{"compound": "GeSi3O", "space_group": "P3", "method": "DFT-r2SCAN", "bulk elastic modulus [GPa]": 79}